## 180° (010) wall between ferroelectric domains of Pca21 orthorhombic ZrO2, tetragonal pattern preserved, polar layers shifted by one half of the cell, strained +1% biaxially across the polar axis
LDA on r2SCAN+rVV10 geometries results
remark: not checked against measurements
domain wall energy per unit area: 279.7 mJ/m²
barrier to translate the whole wall by one step with each O remaining in its original cation tetrahedron: 59.8 mJ/m²

## 180° polarization domain wall on (10-10) in wurtzite-structure Al0.926Sc0.037B0.037N, inversion boundary IDB* with zigzag structure, one sample of random alloy disorder on 216 sites
LDA on r2SCAN+rVV10 geometries results
remark: not checked against measurements
domain wall energy per unit area: 249 mJ/m²
mean barrier for sideways motion of the flat domain wall by one step: 504 mJ/m²

## 180° polarization domain wall on (21-30) in wurtzite-structure MgS, IDB* inversion domain boundary, kinks every 2½ unit cells, wall step by motion of these kinks
r2SCAN+rVV10 results
remark: not checked against measurements
domain wall energy per unit area: 103.9 mJ/m²
domain-wall sideways-motion barrier per unit area (entire wall advancing one step): 68.4 mJ/m²
critical electric field for barrier-free rigid-wall translation at 0 K: 19 MV/cm
polarization change across the domain wall: 109.3 μC/cm2

## 180° polarization domain wall on (11-20) in wurtzite-structure ZnO, armchair inversion domain boundary, -2% biaxial strain perpendicular to the c axis
LDA on r2SCAN+rVV10 geometries results
remark: not checked against measurements
domain wall energy per unit area: 248.4 mJ/m²
domain-wall sideways-motion barrier per unit area (entire wall advancing one step): 191.4 mJ/m²

## head-to-tail 90° domain wall on (101) in tetragonal PbTiO3
HSE06 on r2SCAN+rVV10 geometries results
remark: not checked against measurements
domain wall energy per unit area: 85.8 mJ/m²

## 180° (010) wall between ferroelectric domains of Pca21 orthorhombic HfO2, with the tetragonal pattern kept and the polar layers in register, under +1% biaxial strain normal to the polar axis
LDA on r2SCAN+rVV10 geometries results
remark: not checked against measurements
domain wall energy per unit area: 402.5 mJ/m²
barrier to translate the whole wall by one step with each O remaining in its original cation tetrahedron: 79.9 mJ/m²

## 180° polarization domain wall on (21-30) in wurtzite-structure AlN, an IDB* broken by a kink at every 2.5 cells, which steps forward by shifting these kinks along, with both directions across the polar axis strained by +5%
r2SCAN results
remark: not checked against measurements
domain wall energy per unit area: 213.9 mJ/m²
domain-wall sideways-motion barrier per unit area (entire wall advancing one step): 114.8 mJ/m²
polarization change across the domain wall: 223.0 μC/cm2

## the 180° domain wall on (110) in tetragonal BaTiO3, at -1% biaxial strain across the polar axis
r2SCAN+rVV10 results
remark: not checked against measurements
domain wall energy per unit area: 17.1 mJ/m²
domain-wall sideways-motion barrier per unit area (entire wall advancing one step): 39.9 mJ/m²
critical electric field for barrier-free rigid-wall translation at 0 K: 4.0 MV/cm
polarization change across the domain wall: 80.4 μC/cm2
expansion perpendicular to the domain wall: 0 pm
largest Bloch-like polar displacement in the wall: 0.000 Å